First-principles data

| Compound | Symmetry | Case | Functional | Result | observed |
|---|---|---|---|---|---|
| Zr₅RuSb₂ | I4/mcm | - | r²SCAN+rVV10 | ħω_p (max) 2.76 eV; ratio of the largest to the intermediate principal plasma frequency 1.2 | - |
| RbNaSiO₃ | Pc | - | r²SCAN | cell volume per atom 15.1 A^3/atom | - |
| Bi₆TeO₁₂ | R3̄ | temperature: 300 | Boltzmann equation in PET-MAD, on a structure that the potential relaxed and DFT didn't | phonon mean free path at 50% cumulative lattice thermal conductivity at 300 K (BTE, machine-learning potential) 20.8 nm | - |
| Co3SnN | Pm-3m | - | r²SCAN | spin polarisation P of the electric current 34 %; ħω_p (minimum over directions) 3.08 eV; maximum plasma frequency over all directions 3.08 eV; bulk resistivity times mean free path, ρ0λ 15.1 10⁻¹⁶ Ω m²; ρ0λ along the optimal transport axis 15.1 10⁻¹⁶ Ω m²; ρλ along the worst axis 15.1 10⁻¹⁶ Ω m² | - |
| RbCuAu₂ | P6/mmm | - | r²SCAN+rVV10 | spectral bandwidth of optical hyperbolicity 2.02 eV; CIE 1976 a,b chroma 2; perceptual lightness L* 75; CIELAB a* 1; b* value -2; minimum plasma energy over polarizations 2.73 eV | - |
| rock-salt strontia | - | - | evGW0 | calculated VBM–CBM gap 5.75 eV | band gap = 5.77 eV |
| LaLu2Rh | P4/mmm | - | r²SCAN | net magnetic moment μ 0.00 μB/atom | - |
| Ca₂PtSiI | R3m | wavelength: 633, thickness: 10 | r²SCAN, from the optical spectrum | Drude plasma frequency 3.50 eV | - |